Computed values

We ran HSE06+D3(BJ) on monoclinic HSbS2 (#12) (+2.4% biaxial strain in the (010) plane) and found that its theoretical smallest valence-to-conduction band gap at the same k-point is 2.189 eV, its ΔE vs. the undeformed cell is 3.365 meV per atom and its average in-plane stress (tensile positive) is 1.030 GPa.
We ran DD-r²SCANH on orthorhombic BaMgPt2O6 (#38) and found that its theoretical smallest valence-to-conduction band gap at the same k-point is 2.570 eV.
When tetragonal Al2S2Te (#109) is calculated with r²SCAN0, the theoretical smallest valence-to-conduction band gap at the same k-point is 4.666 eV.
When Cs2AuCl (P4/mmm) is calculated with r2SCAN, the theoretical smallest valence-to-conduction band gap at the same k-point is 3.106 eV.